Calculations on MgHgZn2S4 (space group R3m) (-1.2% biaxial strain in the (0001) plane) with r²SCAN yield an elastic strain energy of 2.333 meV/atom and an average in-plane stress (σxx + σyy)/2 (tensile > 0) of -1.444 GPa. Calculations on Sr2AlNbO6 (space group Fm-3m) (-1% biaxial strain in the (001) plane) with MACE-MPA-0 (machine-learned potential) yield an elastic strain energy of 2.390 meV/atom and an average in-plane stress (σxx + σyy)/2 (tensile > 0) of -3.206 GPa. With PET-OMAD-S (machine-learned potential), we obtain for MoPt2-type VPt2 (ε_biax = -0.75% in the (010) plane) an elastic strain energy of 1.618 meV/atom and an average in-plane stress (σxx + σyy)/2 (tensile > 0) of -2.415 GPa. With LDA, we obtain for tetragonal Sc2InN3 (space group #139) (ε_biax = +2.25% in the (001) plane) an elastic strain energy of 13.43 meV/atom and an average in-plane stress (σxx + σyy)/2 (tensile > 0) of 8.295 GPa. Calculations on trigonal ordered W0.75Mo0.25S0.75Se1.25 (space group #156) (ε_biax = +2% in the (0001) plane) with rVV10 yield an elastic strain energy of 11.02 meV/atom and an average in-plane stress (σxx + σyy)/2 (tensile > 0) of 4.219 GPa. Calculations on Hf3PbO8 (space group Immm) (-3% biaxial strain in the (001) plane) with SevenNet-0 (machine-learned potential) yield an elastic strain energy of 35.80 meV/atom and an average in-plane stress (σxx + σyy)/2 (tensile > 0) of -15.73 GPa. Calculations on tetragonal rutile SnO2 (ε_biax = -0.75% in the (100) plane) with r²SCAN yield an elastic strain energy of 1.226 meV/atom and an average in-plane stress (σxx + σyy)/2 (tensile > 0) of -2.171 GPa. Calculations on NaLi2AgI4 (space group I-42m) (-4.5% uniaxial strain along [110]) with MACE-MPA-0 (machine-learned potential) yield an elastic strain energy of 2.180 meV/atom and a σ_uniaxial (tensile > 0) of -0.451 GPa. With GGA-PBEsol, we obtain for rhombohedral AgTlSe2 (space group #166) (ε_biax = +2.4% in the (11-20) plane) (remark: doubtful) an elastic strain energy of 6.732 meV/atom. With LDA, we obtain for rhombohedral Al2NP (space group #160) (ε_biax = -4.5% in the (0001) plane) an elastic strain energy of 38.54 meV/atom and an average in-plane stress (σxx + σyy)/2 (tensile > 0) of -9.332 GPa. With PET-OMat-S (machine-learned potential), we obtain for monoclinic Ag10InSn (space group #12) (ε_biax = +3% in the (001) plane) an elastic strain energy of 2.833 meV/atom and an average in-plane stress (σxx + σyy)/2 (tensile > 0) of 0.641 GPa. With r²SCAN, we obtain for orthorhombic ordered AlP0.75Sb0.25 (space group #38) (+1% uniaxial strain parallel to [100]) an elastic strain energy of 0.832 meV/atom and a σ_uniaxial (tensile > 0) of 1.184 GPa. With r2SCAN+D4, we obtain for tetradymite-type Bi2Te2Se (shear strain of +1.8% between the [11-20] and [1-100] directions) an elastic strain energy of 0.921 meV/atom and a shear stress τ of 0.492 GPa. With MACE-MPA-0+D3(BJ) (machine-learned potential), we obtain for monoclinic Sb2SSeTe (space group #11) (+3% biaxial strain parallel to (010), zero out-of-plane strain) an elastic strain energy of 9.271 meV/atom and an average in-plane stress (σxx + σyy)/2 (tensile > 0) of 1.534 GPa. Calculations on trigonal SrCoO6Br (space group #149) (+0.5% uniaxial strain parallel to [0001]) with r²SCAN yield an elastic strain energy of 0.129 meV/atom and a σ_uniaxial (tensile > 0) of 0.655 GPa. With TPSS, we obtain for tetragonal HfO2 (space group #137) (shear strain of +3.6% between the [001] and [110] directions) an elastic strain energy of 1.547 meV/atom and a shear stress τ of 1.238 GPa.